DFT results

| compound | symmetry | system | theory | remark | result |
|---|---|---|---|---|---|
| Ba2MgMoO6 | Fm-3m | - | PBEsol | - | average volume per atom 13 A^3/atom |
| Li2BeSnSe4 | No. 82 | at 1 GPa | SG4 | - | calculated minimum direct band gap 1.893 eV |
| V2MoTe6 | P-6m2 | - | rev-vdW-DF2 | - | calculated E_gap 0.0 eV |
| TaRh3B | No. 221 | - | r²SCAN | - | calculated density 12.32 g/cm³; mean nearest-neighbor separation 2.204 Å; a 4.070 Å; average Ta-site bond length (12 nearest neighbors) 2.878 Å |
| Zn2HfSiO6 | No. 146 | - | r²SCAN | - | conduction-band effective mass 0.36 m₀ |
| IrCu3Al3 | No. 160 | - | PBEsol | - | calculated E_gap 0.0 eV |
| NbNi2Al8 | No. 71 | +3% biaxial strain in the (100) plane | r²SCAN | - | total energy per atom referenced to zero strain 15.76 meV/atom; mean in-plane stress (negative in compression) 5.457 GPa |
| CuInSi2O6 | No. 146 | +0.5% biaxial strain in the (0001) plane | GW (G₀W₀@r2SCAN) | - | calculated E_gap 2.1 eV |
| Ca2CuF8 | No. 12 | +3% biaxial strain in the (010) plane | PBEsol+DMFT | - | largest paramagnetic-state d-shell local moment at long times 0.875 Bohr magnetons; largest instantaneous d-shell magnetic moment 1.282 Bohr magnetons; quasiparticle mass renormalisation 3.260 |
| TiMnSe8 | No. 89 | - | MACE-MPA-0 (machine-learned potential) | - | ΔE_f -0.4 eV per atom |
| AlAg3 | Pm-3m | - | PET-OMat-S (machine-learned potential) | - | average volume per atom 17 A^3/atom |
| Rb4CdAs2 | R-3m | - | r²SCAN | - | stiffness matrix element C13 6.84 GPa; stiffness matrix element C33 33.69 GPa; stiffness matrix element C44 3.99 GPa; Poisson's ratio from the Hill-averaged bulk and shear moduli 0.303; polycrystalline longitudinal elastic wave velocity v_l 2.624 km s⁻¹; speed of sound (shear waves, polycrystal) 1.395 km s⁻¹ |
| SrMoFeP2 | No. 119 | - | MS-PBEl | - | average DOS within approximately ±0.2 eV of the Fermi level 0.378 states/eV per atom; electron spin polarization in an energy window around E_F -17.56 %; maximum atom-resolved spin moment 2.275 Bohr magnetons |
| ordered GeSe0.5Te0.5 | - | two-dimensional structure, -1.5% uniaxial strain along a shortest lattice vector | PBEsol | - | conduction-band effective mass 0.12 m₀ |
| Zr2CoPtCu2Sn2 | No. 115 | - | r²SCAN | - | average DOS within approximately ±0.2 eV of the Fermi level 0.278 states/eV per atom; G_VRH 40.60 GPa; modulus of elasticity (Hill average) 112.1 GPa; stiffness matrix element C11 228.2 GPa; stiffness matrix element C12 96.17 GPa; stiffness matrix element C13 143.4 GPa |
| NiAuSn2 | No. 11 | - | r²SCAN | - | average DOS within approximately ±0.2 eV of the Fermi level 0.321 states/eV per atom |
| AgSb2F12 | No. 2 | -1.6% biaxial strain in the (001) plane | r2SCAN+D3(BJ) | - | first-shell Ag bond distance (max.) 2.129 Å; out-of-plane strain ε_⊥ for the (001) orientation 1.322 % |
| Ga2AlAs3 | No. 36 | Cmc21 order with 33% unlike pairs | HSE06 | - | calculated minimum direct band gap 1.714 eV |
| L12 Pt3Ag | No. 221 | -1% uniaxial strain along [110] | WC | doubtful | average DOS within approximately ±0.2 eV of the Fermi level 0.941 states/eV per atom |
| Pb2CdZnO2S2 | No. 156 | - | r2SCAN+rVV10 | - | calculated E_gap 2.3 eV |
| HgInGa4Se8 | No. 111 | -1% biaxial strain in the (001) plane | LDA | - | calculated E_gap 0.0 eV |
| Sc2BC2 | I4/mmm | +1.5% biaxial strain in the (001) plane, other dimensions held | PBEsol | without LO-TO splitting | highest phonon wavenumber at q = 0 (without LO–TO splitting) 1321 cm-1 |
| Rb2CdPbTe4 | No. 125 | - | r²SCAN | doubtful: the gap is so narrow that the bands may be inverted | conduction-band effective mass 0.44 m₀ |
| LaYSn2Sb2O12 | No. 157 | +2.25% biaxial strain in the (0001) plane, other dimensions held | PET-MAD-S 1.6 (machine-learned potential) | - | total energy per atom referenced to zero strain 15.90 meV/atom; mean in-plane stress (negative in compression) 7.764 GPa |